Computed values

monoclinic SnIn7Pt4Rh2 [Pm]; PET-OMat-S (machine-learned potential); polycrystalline shear wave velocity 1.589 km/s; elastic-constant Debye temperature T_D 191.9 K
monoclinic Si4GeCSn2 [Pm]; PET-OMat-S (machine-learned potential); polycrystalline shear wave velocity 2.871 km/s; elastic-constant Debye temperature T_D 343.9 K
monoclinic VNb3As4Te4 [C2]; PET-OMat-S (machine-learned potential); polycrystalline shear wave velocity 2.789 km/s; elastic-constant Debye temperature T_D 334.7 K
tetragonal Au4GeO4 [P42/n]; DFT (r2SCAN) (remark: doubtful: two programs disagree under PBEsol); polycrystalline shear wave velocity 1.021 km/s; elastic-constant Debye temperature T_D 137.9 K